Calculated properties

| Compound | Symmetry | System | Theory | Remark | Result |
|---|---|---|---|---|---|
| BaCa2Sb2(11-20) surface | #164 | film 10.2 angstroms in thickness | PET-OMat-S (machine-learned potential) | - | surface energy per unit area 0.5 J m-2 |
| CaSnF2I2 | #99 | ultrathin sheet, 2L | HSE06@PBE | doubtful | E_vac − E_CBM 3.4 eV |
| Mn2CoIrSi2 | Pmc21 | - | LDA | - | average distance between Ir and its 4 nearest neighbours 2.351 angstrom |
| PdSn4(001) surface | #68 | film 9.6 angstroms in thickness | r²SCAN | - | work function φ 4.5 eV |